Simulation summary

Formula  Space group  Method  Remark  Result
Rh₅Ti₂P  Pbam, orthorhombic  r2SCAN  -  Rh–P nearest-neighbor distance 2.42 angstrom; Ti–Rh nearest-neighbor distance 2.57 angstrom
HfO2  Pbcn  r2SCAN  -  me* along c 0.76 mₑ; effective electron mass in the a direction 1.2 mₑ; electron effective mass me* along the b direction 1.4 mₑ
CeTlGeS₄  P1̄, triclinic  r²SCAN+rVV10  -  saturation magnetisation μ_0M_s 0.065 T
Sn₂BaO₃  Pnna, orthorhombic  r²SCAN shifted to the HSE06 gap  -  calculated absorption edge offset above Eg 0.48 eV; absorption threshold for vertical transitions at α = 10 μm⁻¹ 2.48 eV; direct optical absorption coefficient α at λ = 589 nm 2.3 per μm; ideal solar conversion efficiency of a 0.5 micron thick PV cell without phonon-assisted absorption 16.5 %
SnTi₃Ca₄Si₄O₂₀  P1̄, triclinic  r2SCAN  -  C11 243 GPa; C12 101 GPa; C13 88.9 GPa; C22 240 GPa; C23 73.3 GPa; C33 238 GPa
AgTlF₂  Amm2, orthorhombic  HSE06  -  calculated direct band gap 2.40 eV; calculated band gap with SOC 2.13 eV; calculated smallest direct gap including spin–orbit coupling (SOC) 2.29 eV
C₂₄H₂₂N₂O₂₂V₂  P1̄, triclinic  r²SCAN+rVV10  -  mean Bader effective charge QB of N -1.35 e; mean Bader effective charge QB of H 0.45 e; mean Bader effective charge QB of V 1.98 e; mean Bader effective charge QB of C 0.67 e; mean Bader effective charge QB of O -1.24 e
GaScO₃  C2/c, monoclinic  r²SCAN shifted to the HSE06 gap  -  RI (long-wavelength limit) 1.89; high-frequency dielectric constant 3.58; index of refraction n for 589 nm light 1.92; double refraction at long wavelengths 0.059; 589 nm birefringence 0.061; Abbe number Vd 42
CuCoY₂C  P4/mmm, tetragonal  r2SCAN  -  yttrium electric field gradient (Vzz) -16.6 ×10²¹ V/m²; EFG asymmetry parameter η at the Y site 0.20; cobalt electric field gradient (Vzz) -8.14 ×10²¹ V/m²; EFG asymmetry parameter η at the Co site 0.00; absolute value of eQV_zz/h at the cobalt nucleus 82.7 MHz; highest zero-field quadrupole resonance frequency of the Co nuclei 17.7 MHz
Ga₃PtRu₂  Cmmm, orthorhombic  r2SCAN  -  mean Bader effective charge QB of Ru -0.56 e; mean Bader effective charge QB of Pt -0.92 e; mean Bader effective charge QB of Ga 0.68 e
Zn₄Au₄Zr₃  Immm, orthorhombic  r2SCAN  -  ε2^inter(3 eV) 11; ε2^inter(5 eV) 9.2
Pt4Ag  R-3m  r2SCAN  metallic, and in good metals electrons carry most of the heat  Pugh's ductility index (B/G) 4.20; longitudinal elastic wave velocity (vl) 3.99 km/s; transverse acoustic velocity 1.70 km/s; Debye-averaged speed of sound 1.92 km/s; Debye temperature θD 229 K; minimum phonon thermal conductivity 0.66 W/(m K)